Calculated properties

formula, space group, system, theory, remark, result
monolayer GeSe on Ru(11-20), -, -, r²SCAN+rVV10, the sheet didn't stay whole, spacing 1.19 Å; change of vacuum level on adding the sheet -0.127 eV
Y6FeAl2, P-62m, -, r²SCAN + spin-orbit coupling, -, magnetic anisotropy constant -0.11 MJ/m³; magnetic anisotropy energy -0.16 meV per magnetic atom
TiIrPtGa, I-4m2, -, r²SCAN, -, quadrupole coupling size (Ir) 84.9 MHz; highest NQR line (Ir) 42.4 MHz; field gradient Vzz (Pt) 4.58 ×10²¹ V/m²; field gradient's asymmetry (Pt) 0.00
Zr3PtAu2Al3, P-62m, -, r²SCAN, -, field gradient Vzz (Au) -14.6 ×10²¹ V/m²; field gradient's asymmetry (Au) 0.00; quadrupole coupling size (Au) 193 MHz; highest NQR line (Au) 96.4 MHz
orthorhombic BaTiO3 (100)/WSe2 (0001) heterojunction, -, -, r²SCAN+rVV10 with HSE06 band edges, -, valence offset (film less substrate) -2.01 eV; conduction offset (film less substrate) 0.11 eV
ZnGeO3 (0001)/cubic C (111) interface, -, -, r²SCAN+rVV10, -, shortest distance across 2.45 Å
ScCr2HfS6, R3, -, r²SCAN, -, bulk over shear modulus 4.90; transverse sound speed 2.04 km/s; mean sound speed 2.31 km/s; Debye temperature 255 K; minimum lattice thermal conductivity 0.70 W/(m K)
Na3Ag3W2O6F6, R-3, "Nb-for-W substitution (Nb_W), reservoirs: phases into which the host would decompose", r²SCAN with HSE06 band edges, further charges may be stable, formation energy with Fermi level at valence band top (charge 0) 1.22 eV; formation energy with Fermi level at valence band top (charge -1) 2.50 eV
La2S3, Pnma, -, r²SCAN + spin-orbit coupling, "The undoped crystal's own electrons and holes change the coefficient by 10 μV/K or more up to 10¹⁸ per cm³ at 900 K, and the second set's often at heavier doping and lower temperature too. Those values hang on the gap, and on giving electrons and holes the same relaxation time. r2SCAN usually makes a gap too narrow. HSE06 gives these bands a gap of 1.68 eV", undoped conductivity over relaxation time (600 K) 2.2e-05 ×10¹⁸ per Ω m s
YCo(CN)6, P63/mmc, holes, r²SCAN + spin-orbit coupling, "The holes are so heavy that they may hop rather than move in bands, which the calculation assumes", highest power factor over relaxation time (300 K) 8.4 ×10¹⁰ W/(m K² s); highest power factor over relaxation time (600 K) 10 ×10¹⁰ W/(m K² s); highest power factor over relaxation time (900 K) 11 ×10¹⁰ W/(m K² s)
La8Ag2Au, C2/m, -, r²SCAN, -, field gradient Vzz (Au) -4.10 ×10²¹ V/m²; field gradient's asymmetry (Au) 0.84; quadrupole coupling size (Au) 54.2 MHz; highest NQR line (Au) 30.1 MHz
Li2Mg6Au, P-3m1, -, r²SCAN, -, field gradient Vzz (Au) 2.91 ×10²¹ V/m²; field gradient's asymmetry (Au) 0.00; quadrupole coupling size (Au) 38.5 MHz; highest NQR line (Au) 19.2 MHz